Computed values

When ruthenium deposition on the (10-15) face of ruthenium by thermal ALD with successive exposures to Ru(2,4-dimethylpentadienyl)(EtCp) and N₂H₄ (doses: 10 Pa for 2 s then 100 Pa for 10 s, with 5 s purges, dmpd: 2,4-dimethylpentadienyl) is calculated with a mean-field microkinetic model on r²SCAN+rVV10//rev-vdW-DF2 (worse than guessing on published processes) (remark: this model missed its lab check; every site acts as a step edge in the model; the precursor already loosens a ligand as it lands; the model has no sink for the precursor's carbon, so any that stays limits growth; no growth of Ru, with solid C favoured; that may be false, as this functional puts deposition too far uphill), the net Ru growth per cycle at 100 °C is 0.00 atoms/nm², the net Ru growth per cycle at 200 °C is 0.00 atoms/nm², the net Ru growth per cycle at 300 °C is 0.00 atoms/nm² and the net Ru growth per cycle at 400 °C is 0.10 atoms/nm².